Formula & Symmetry & System & Method & Remark & Result \\
\hline
W3ReSSe7 & P3m1 & - & PBE+D3(BJ) & - & E_form -0.49 eV per atom \\
Co2NiSi6 & I4/mmm & (001) biaxial strain, ε = +2.4% & r2SCAN & - & density of electronic states g(E) within roughly 0.2 eV on either side of the Fermi level 0.225 states/eV per atom; E_strained − E_unstrained 10.63 meV atom⁻¹; average in-plane stress (tensile positive) 5.599 GPa \\
NiCdO4 & Amm2 & under 15 GPa & PBE+D3(BJ) & doubtful & c-axis length 11.02 Å \\
VGa3 & Pm-3n & - & PBEsol & not the ground state; doubtful & cell volume per atom 15.7 Å^3/atom \\